Computed values

Within r2SCAN+rVV10, without spin-orbit coupling, averaged at 300 K, over all directions, hexagonal Ga2S3 in P6_3cm, no. 185 is found to have an average hole effective mass of 1.69 mₑ.

trigonal Si9C9F in P-3m1, no. 164 was studied in r2SCAN+rVV10, where its E_form equals -0.5 eV/atom.

orthorhombic Ti8IrPt7Ge8 in Imm2, no. 44 was studied in DFT (r2SCAN) (remark: the magnetic order is undecided), where its largest atom-resolved magnetic moment equals 0.14 μB, its J_s equals 0.02 T and its spin polarization ratio at the Fermi energy (absolute value) equals 6 %.

Within DFT (r2SCAN), tetragonal Ti4Au6N3 in P4/mmm, no. 123 is found to have a modulus of elasticity in shear of 47 GPa and a Young's modulus of elasticity of 128 GPa.

Within DFT (r2SCAN), orthorhombic Nb4Rh17Te4 in Amm2, no. 38 is found to have a mean atomic volume of 17 Å³/atom.

Within r2SCAN+DMFT at 600 K with a fixed double counting, paramagnetic, cubic Ni6IrCu in Fm-3m, no. 225 (double counting: fixed, kelvin: 600) is found to have a PM-state E_gap (DMFT) of 0.0 eV.

Within r2SCAN+rVV10, monoclinic ThTaMoO6 in P2_1/c, no. 14 is found to have an E_form of -3.1 eV/atom.

triclinic BiTcO5 in P-1, no. 2 was studied in hybrid DFT (HSE06), where its computed E_g^dir equals 2.82 eV.